Task: estimate the B3LYP-D4/C-PCM result for the fifth transition state in the aqueous cleavage of the Si-N bond of Si(NH2)3-N(SiH3)2 (a cluster model of silicon nitride) by water (helped by NH4⁺) (3 further explicit waters, etchant at 1 mol/L, associative path; at this point: H transfer).
Answer: Si–N_LG distance (LG: leaving group) 1.937 Å and magnitude of the imaginary vibrational frequency 302 1/cm

Q: What does B3LYP-D4/C-PCM give for the first transition state in the aqueous cleavage of the Si-N bond of Si(NH2)2-NH in the ring Si(NH2)2NH(SiH2NH)2 (a cluster model of silicon nitride) by water (3 further explicit waters, in pure water, associative path; at this point: Si-O forms)?
A: The Si–N_LG distance (LG: leaving group) is 1.739 Å, the magnitude of the imaginary vibrational frequency is 112 1/cm, the d(Si–O) of the forming bond is 2.602 Å and the entering group–reaction centre–leaving group angle is 176 deg.

Q: What does B3LYP-D4/C-PCM give for the fourth intermediate in the aqueous cleavage of the Si-N bond of Si(NH2)2F-NH2 (a cluster model of silicon nitride) by OH⁻ (3 further explicit waters, etchant at 1 mol/L, associative path; at this point: adduct)?
A: The Si–N_LG distance (LG: leaving group) is 2.145 Å, the length of the new Si-O bond is 1.618 Å and the new bond–leaving group bond angle is 88 deg.

Q: What does B3LYP-D4/C-PCM give for the fourth transition state in the aqueous cleavage of the Si-N bond of Si(NH2)3-NHSi(CH3)3 (a cluster model of SiCN) by water (helped by H3PO4) (3 further explicit waters, etchant at 1 mol/L, associative path; at this point: Si-O forms)?
A: The Si–N_LG distance (LG: leaving group) is 1.703 Å, the magnitude of the imaginary vibrational frequency is 84 1/cm, the d(Si–O) of the forming bond is 2.790 Å and the entering group–reaction centre–leaving group angle is 173 deg.

Q: What does B3LYP-D4/C-PCM give for the second transition state in the aqueous cleavage of the Si-N bond of Si(OH)-NH at a corner of the cage Si4(NH)6, whose other corners bear H (a cluster model of silicon nitride) by OH⁻ (3 further explicit waters, etchant at 1 mol/L, associative path; at this point: Si-N breaks and 2 H transfers)?
A: The Si–N_LG distance (LG: leaving group) is 2.013 Å and the magnitude of the imaginary vibrational frequency is 1069 1/cm.

Q: What does B3LYP-D4/C-PCM give for the first TS on the Si–N cleavage pathway for F⁻ attack on the SiCN model cluster Si(OH)3-N(CH3)2 in aqueous solution (3 further explicit waters, etchant at 1 mol/L, associative path; at this point: Si-F forms)?
A: The Si–N_LG distance (LG: leaving group) is 1.921 Å, the magnitude of the imaginary vibrational frequency is 193 1/cm, the d(Si–F) of the forming bond is 2.294 Å and the entering group–reaction centre–leaving group angle is 167 deg.

Q: What does B3LYP-D4/C-PCM give for the fourth transition state in the aqueous cleavage of the Si-N bond of Si(NH2)2F-N(SiH3)2 (a cluster model of silicon nitride) by H3PO4 (3 further explicit waters, etchant at 1 mol/L, associative path; at this point: H transfer)?
A: The Si–N_LG distance (LG: leaving group) is 1.809 Å and the magnitude of the imaginary vibrational frequency is 723 1/cm.

Task: estimate the B3LYP-D4/C-PCM result for the second reaction intermediate for Si–N bond cleavage by H2SO4 in the silicon nitride cluster model Si(NH2)3-N(SiH3)2 in aqueous solution (3 further explicit waters, etchant at 1 mol/L, its parts already together, associative path; at this point: adduct).
Answer: Si–N_LG distance (LG: leaving group) 1.754 Å, length of the new Si-O bond 1.666 Å and new bond–leaving group bond angle 115 deg

Task: estimate the B3LYP-D4/C-PCM result for the second intermediate in the aqueous cleavage of the Si-N bond of Si(NHSiH3)(OH)2-NHSiH3 (a cluster model of silicon nitride) by F⁻ (3 further explicit waters, etchant at 1 mol/L, associative path; at this point: adduct).
Answer: Si–N_LG distance (LG: leaving group) 2.017 Å, length of the new Si-F bond 1.727 Å and new bond–leaving group bond angle 174 deg

Task: estimate the B3LYP-D4/C-PCM result for the third intermediate in the aqueous cleavage of the Si-N bond of Si(CH3)(NH2)2-NHSiH3 (a cluster model of SiCN) by H3PO4 (3 further explicit waters, etchant at 1 mol/L, associative path; at this point: adduct).
Answer: Si–N_LG distance (LG: leaving group) 1.993 Å, length of the new Si-O bond 1.642 Å and new bond–leaving group bond angle 85 deg

Task: estimate the B3LYP-D4/C-PCM result for the third transition state in the aqueous cleavage of the Si-N bond of Si(NH2)2-NH in the ring Si(NH2)2NH(SiH2NH)2 (a cluster model of silicon nitride) by HF2⁻ (3 further explicit waters, etchant at 1 mol/L, associative path; at this point: H transfer).
Answer: Si–N_LG distance (LG: leaving group) 2.007 Å and magnitude of the imaginary vibrational frequency 834 1/cm

Q: What does B3LYP-D4/C-PCM give for the second transition state of the Si-N bond-breaking wet-etch reaction of Si(OH)3-NHSiH3 (SiN_x cluster model) with aqueous OH⁻ (3 further explicit waters, etchant at 1 mol/L, associative path; at this point: H transfer)?
A: The Si–N_LG distance (LG: leaving group) is 1.929 Å and the magnitude of the imaginary vibrational frequency is 1078 1/cm.

Task: estimate the B3LYP-D4/C-PCM result for the second transition state in the aqueous cleavage of the Si-N bond of Si(NHSiH3)(OSiH3)(OH)-NHSiH3 (a cluster model of silicon oxynitride) by HF2⁻ (3 further explicit waters, etchant at 1 mol/L, associative path; at this point: 2 H transfers).
Answer: Si–N_LG distance (LG: leaving group) 1.733 Å and magnitude of the imaginary vibrational frequency 605 1/cm

Task: estimate the B3LYP-D4/C-PCM result for the first intermediate in the aqueous cleavage of the Si-N bond of Si(NH2)2F-NH2 (a cluster model of silicon nitride) by acid hydrolysis with H3O⁺ (3 further explicit waters, etchant at 1 mol/L, associative path; at this point: adduct).
Answer: Si–N_LG distance (LG: leaving group) 1.732 Å, length of the new Si-O bond 1.852 Å and new bond–leaving group bond angle 90 deg

Q: What does ωB97X-D3(BJ) give for the product complex of the gas-phase reaction Si(CH3)3(N(CH3)2) + Si(OCH3)(OSiH3)3 → Si(CH3)3(OCH3) + Si(OSiH3)3(N(CH3)2) (singlet; second reactant: a molecular model of a methoxy group; surface modeled: silica)?
A: The Si-N internuclear distance for the bond broken in going from reactants to products is 4.22 Å, the MBO of the Si–N bond that breaks in the reaction is 0.00, the Si-O internuclear distance for the bond broken in going from reactants to products is 3.43 Å, the MBO of the Si–O bond that breaks in the reaction is 0.00, the d(Si–O) for the bond formed by the reaction is 1.66 Å and the Si–O Mayer BO (bond made in the reaction) is 1.04.

Task: estimate the B3LYP-D4/C-PCM result for the second transition state in the aqueous cleavage of the Si-N bond of Si(NHSiH3)2F-NHSiH3 (a cluster model of silicon nitride) by HF2⁻ with NH4⁺ (3 further explicit waters, etchant at 1 mol/L, its parts already together, associative path; at this point: 2 H transfers).
Answer: Si–N_LG distance (LG: leaving group) 1.801 Å and magnitude of the imaginary vibrational frequency 341 1/cm

Task: estimate the ωB97X-D3(BJ) result for the transition state of the gas-phase reaction Si(CH3)2(N(CH3)2)2 + cyclo[OSiH2OSiH2] → Si(CH3)2(N(CH3)2)(OSiH2OSiH2N(CH3)2) (singlet path; second reactant: a molecular model of a siloxane ring of two Si; surface modeled: silica).
Answer: d(Si–N) of the breaking bond 1.99 Å, Mayer bond order (MBO) of the Si–N bond being broken 0.59, d(Si–O) of the breaking bond 2.25 Å, Mayer bond order (MBO) of the Si–O bond being broken 0.29, bond-forming Si···O distance 1.93 Å and Mayer bond order of the developing silicon–oxygen bond 0.57

Task: estimate the B3LYP-D4/C-PCM result for the second transition structure in the reaction where H3PO4 cleaves the Si–N bond of Si(NHSiH3)(NH2)2–NHSiH3 (a molecular model of silicon nitride) in water (3 further explicit waters, etchant at 1 mol/L, associative path; at this point: 2 H transfers).
Answer: Si–N_LG distance (LG: leaving group) 1.812 Å and magnitude of the imaginary vibrational frequency 687 1/cm

Task: estimate the ωB97X-D3(BJ) result for the transition state of the gas-phase reaction NH3 + Si(OH)3(Si(OH)3) → SiH(OH)3 + Si(OH)3(NH2) (singlet path, step 1 of 2; second reactant: a molecular model of an oxygen vacancy, which is an Si-Si bond; surface modeled: silica) (remark: another of the model's groups binds in the highest saddle, which may lie too low).
Answer: d(Si–N) for the bond formed by the reaction 1.87 Å and Si–N Mayer BO (bond made in the reaction) 0.77

Q: What does ωB97X-D3(BJ) give for the transition state of the gas-phase reaction Si(CH3)2(N(CH3)2)2 + Si(NH2)4 → Si(CH3)2(NH2)(N(CH3)2) + Si(NH2)3(N(CH3)2) (singlet path, step 1 of 2; second reactant: a molecular model of an amino group; surface modeled: silicon nitride)?
A: The bond distance d_Si–N of the longer bond created by the reaction is 2.67 Å and the Si–N bond order (Mayer) for the longer of the bonds formed in the reaction is 0.11.

Task: estimate the B3LYP-D4/C-PCM result for the first transition state in the aqueous cleavage of the Si-N bond of Si(OH)2-NH in the ring Si(OH)2NH(SiH2NH) (a cluster model of silicon nitride) by F⁻ (3 further explicit waters, etchant at 1 mol/L, associative path; at this point: Si-F forms).
Answer: Si–N_LG distance (LG: leaving group) 1.748 Å, magnitude of the imaginary vibrational frequency 114 1/cm, d(Si–F) of the forming bond 2.357 Å and entering group–reaction centre–leaving group angle 170 deg

Q: What does B3LYP-D4/C-PCM give for the third transition state in the aqueous cleavage of the Si-N bond of SiF3-N(SiH3)2 (a cluster model of silicon nitride) by HF with H3O⁺ (3 further explicit waters, etchant at 1 mol/L, its parts already together, associative path; at this point: Si-N breaks)?
A: The Si–N_LG distance (LG: leaving group) is 2.689 Å and the magnitude of the imaginary vibrational frequency is 110 1/cm.

Q: What does B3LYP-D4/C-PCM give for TS1 of Si(OH)3-N(SiH3)2 + H2O (silicon nitride cluster model, Si–N cleavage, NH3-assisted, aq.) (3 further explicit waters, etchant at 1 mol/L, associative path; at this point: Si-O forms and H transfer)?
A: The Si–N_LG distance (LG: leaving group) is 1.758 Å, the magnitude of the imaginary vibrational frequency is 436 1/cm, the d(Si–O) of the forming bond is 1.967 Å and the entering group–reaction centre–leaving group angle is 86 deg.

Task: estimate the B3LYP-D4/C-PCM result for the second intermediate in the aqueous cleavage of the Si-N bond of Si(NH2)3-NHBH2 (a cluster model of SiBN) by acid hydrolysis with H3O⁺ (3 further explicit waters, etchant at 1 mol/L, associative path; at this point: adduct).
Answer: Si–N_LG distance (LG: leaving group) 1.763 Å, length of the new Si-O bond 1.651 Å and new bond–leaving group bond angle 116 deg

Q: What does B3LYP-D4/C-PCM give for the third transition state in the aqueous cleavage of the Si-N bond of Si(NH2)2F-NH2 (a cluster model of silicon nitride) by acid hydrolysis with H3O⁺ (3 further explicit waters, etchant at 1 mol/L, associative path; at this point: 2 H transfers)?
A: The Si–N_LG distance (LG: leaving group) is 1.989 Å and the magnitude of the imaginary vibrational frequency is 679 1/cm.

Q: What does B3LYP-D4/C-PCM give for the intermediate in the aqueous cleavage of the Si-N bond of Si(NH2)2(OH)-N(SiH3)2 (a cluster model of silicon nitride) by OH⁻ (3 further explicit waters, etchant at 1 mol/L, associative path; at this point: adduct)?
A: The Si–N_LG distance (LG: leaving group) is 1.787 Å.

Q: What does B3LYP-D4/C-PCM give for the second intermediate in the aqueous cleavage of the Si-N bond of Si(NH2)2F-NHSiH3 (a cluster model of silicon nitride) by water (3 further explicit waters, in pure water, associative path; at this point: adduct)?
A: The Si–N_LG distance (LG: leaving group) is 1.734 Å, the length of the new Si-O bond is 1.689 Å and the new bond–leaving group bond angle is 119 deg.

Task: estimate the B3LYP-D4/C-PCM result for transition state 3 of the Si(OH)3-NHSi(CH3)3 + OH⁻ reaction in water (Si–N scission pathway, cluster model of SiCN) (3 further explicit waters, etchant at 1 mol/L, associative path; at this point: Si-N breaks and H transfer).
Answer: Si–N_LG distance (LG: leaving group) 2.468 Å and magnitude of the imaginary vibrational frequency 130 1/cm

Task: estimate the B3LYP-D4/C-PCM result for the second transition state of the Si-N bond-breaking wet-etch reaction of Si(NHSiH3)2(OH)-NHSiH3 (SiN_x cluster model) with aqueous OH⁻ (3 further explicit waters, etchant at 1 mol/L, associative path; at this point: H transfer).
Answer: Si–N_LG distance (LG: leaving group) 1.953 Å and magnitude of the imaginary vibrational frequency 1063 1/cm

Task: estimate the ωB97X-D3(BJ) result for the transition state of the gas-phase reaction Si(CH3)3(N(CH3)2) + cyclo[NHSiH2NHSiH2] → Si(CH3)3(NHSiH2NHSiH2N(CH3)2) (singlet path; second reactant: a molecular model of a silazane ring of two Si; surface modeled: silicon nitride).
Answer: Si-N distance (longer forming bond) 1.98 Å and Si-N Mayer bond order (longer forming bond) 0.70

Task: estimate the ωB97X-D3(BJ) result for the transition state for formation of SiH3SiHCl2 and HN(CH3)2 from SiH3N(CH3)2 and SiH2Cl2 by homogeneous vapor-phase silylation (singlet reaction channel).
Answer: d(Si–N) of the breaking bond 1.84 Å, Mayer bond order (MBO) of the Si–N bond being broken 0.80, d(H–Si) of the breaking bond 2.17 Å, Mayer bond order (MBO) of the H–Si bond being broken 0.28, forming-bond distance r(Si–Si) 3.46 Å and MBO(Si–Si) for the bond being formed 0.17

Q: What does B3LYP-D4/C-PCM give for the second intermediate minimum on the reaction profile for Si–N scission by HF2⁻ in the water-solvated silicon nitride model cluster Si(NH2)2F-NHSiH3 (6 further explicit waters, etchant at 1 mol/L, associative path; at this point: adduct)?
A: The Si–N_LG distance (LG: leaving group) is 1.765 Å.